DFT results

Formula & System & Theory & Remark & ¹⁷O NMR quadrupolar coupling parameter C_Q [MHz] \\
\hline
a-InGaZnO₄ at a low density of 4.75 g/cm³ & O atom (bonded to 1 In, 1 Ga and 1 Zn; 2.68 Å from the defect) at an O vacancy holding two H (charge 0; as two H on metals; the missing O was bonded to 2 In and 1 Zn; nearest metals In at 2.1 Å, In at 2.5 Å, Zn at 2.5 Å, Zn at 2.6 Å and Zn at 3.7 Å) & HSE06 on r²SCAN geometries & such values missed their lab check; a learned potential made the glass & 5.18 \\